Simulation summary

| compound | space group | system | method | calculated band gap [eV] |
|---|---|---|---|---|
| ordered Hf₀.₅Zr₀.₅O₂(010) slab | Pc | 10.1 Å thick | HSE06@PBE | 5.24 |